DFT results

## cubic stannous telluride
SevenNet-0 (machine-learned potential) results
bulk modulus K: 46 GPa
lab value: bulk modulus 43.5 GPa (cubic, 300 K)

## PbGe [I-4m2]
DFT-PBEsol results
volume: 25 Å³/atom

## Co4N [Pm-3m], no spin
r²SCAN+rVV10 results
density of states N(E) averaged over approximately EF ± 0.4 eV: 2.123 states/eV per atom

## Al2ScYN4 [Pmm2]
HSE03 results
calculated bandgap: 1.6 eV

## BiSbTe3, two-dimensional crystal
DFT-PBE results
electron affinity: 4.3 eV

## InGaO3 [P6_3/mmc]
DFT-r2SCAN results
orientationally averaged effective hole mass (harmonic average): 1.549 m₀

## Ni5Co4Fe2Mn [Pmmm], uniaxial [001] strain of +1.2%
MACE-MPA-0 (machine-learned potential) results
volume: 11 Å³/atom

## SiC (carborundum) [Imm2]
optB88-vdW results
density of states N(E) averaged over approximately EF ± 0.2 eV: 0.197 states/eV per atom